{"formula": "W4S3Se5", "sg": "P3m1", "case": "P3m1 order with 25% unlike pairs", "xc": "PET-OMAD-S+D3(BJ) (machine-learned potential)", "configurational energy relative to the ordered P3m1 structure containing 30% unlike pairs [meV per atom]": 3.380}